Calculated properties

Q: What does transition-state theory on optB88-vdW//r2SCAN+rVV10 (no better than guessing on published processes) give for the initial uptake of bis(tert-butylimido)bis(dimethylamido)molybdenum after the inhibitor trimethoxy(propyl)silane (100 Pa; a layer with a one-molecule gap in each cell wherever it stays) on clean TiN(100) vs. a-SiO2 with 4.1 OH/nm² (P_prec = 10 Pa) (remark: r2SCAN+rVV10 missed its lab check on sticking probabilities; first steps on ideal surfaces, not a film's selectivity; one patch of a glass that a learned potential made; the limits are for a further step that takes 1 s or no time; the slab has a lower form; this approach missed its lab check on selectivity; uptake on SiO2 may be too high; uptake on TiN(100) may be too high)?
A: The lower limit of lg(r_TiN(100)/r_SiO2) at 150 °C is -18.6 and the upper limit of the common logarithm of the ratio of the uptake rate on the (100) surface of TiN to that on SiO2 at 150 °C is -9.5.